- TiFePt<sub>2</sub> (Fmmm, no. 69): PBEsol+SOC N(E) within ~0.4 eV of E<sub>F</sub> 0.706 states/eV per atom, maximum local spin moment 2.600 μ_B, maximum absolute local orbital moment 0.066 μ_B
- CoAgSn2 (P-3m1): DFT-HSE06 (remark: without LO-TO splitting) ω<sub>max</sub>(Γ) 226 cm^-1
- 1T-SnSe<sub>2</sub>: HSE06+D3 lattice parameter a 3.813 Å, c-axis lattice parameter 6.352 Å, D<sub>calc</sub> 5.744 g/cm³, average distance from each atom to its closest neighbor 2.699 Å, minimum distance from Sn to its nearest neighbors 2.699 Å, longest Sn–X distance (X = first-shell neighbor) 2.699 Å; vs expt.: a = 3.81, c = 6.14 Å (single crystal), density 6.01 g/cm³ (trigonal)
- SrAgSCl (P4/nmm, no. 129): DFT-r2SCAN computed minimum direct band gap 1.670 eV
- TiAlN<sub>2</sub> (P4/mmm, no. 123): MEAM (force field) enthalpy of mixing ΔH<sub>mix</sub> from the Fm-3m end members AlN and TiN 109.8 meV per atom
- CrCo<sub>3</sub> (Pm-3m, no. 221): OFR2 (remark: doubtful: the cell isn't fully relaxed) net magnetic moment μ 0.0 μB/atom
- AgTaCl<sub>6</sub> (R-3, no. 148), biaxially strained by +1.5% in the (0001) plane: DFT-r2SCAN (remark: without LO-TO splitting) ω<sub>max</sub>(Γ) 376 cm^-1
- BaPtGa3 (I4mm): SevenNet-l3i5 (machine-learned potential) elastic stiffness coefficient c<sub>44</sub> 17.59 GPa, ν<sub>VRH</sub> 0.371, longitudinal sound speed in the polycrystalline material 3.112 km/s, transverse wave speed c<sub>T</sub> in a polycrystalline solid 1.407 km/s, elastic Debye temperature θ<sub>D</sub> 166.7 K
- Y4Ge2N (I4/mmm): DFT-HSE06 N(E) within ~0.2 eV of E<sub>F</sub> 0.630 states/eV per atom
- Ga<sub>3</sub>Al<sub>2</sub>P<sub>2</sub>Bi<sub>3</sub> (R3m, no. 160): PET-MAD-S 1.6 (machine-learned potential) formation energy per atom -0.1 eV/atom
- Ta<sub>2</sub>PtAl<sub>3</sub> (P6<sub>3</sub>/mmc, no. 194), cell parameters taken from Ta<sub>2</sub>NiAl<sub>3</sub>: HSEsol+SOC computed bandgap 0.0 eV
- GaAu2Cu9 (P-3m1): MACE-MPA-0 (machine-learned potential) minimum optical phonon frequency ω<sub>min</sub> at the Γ point (imaginary modes negative) 62.86 cm^-1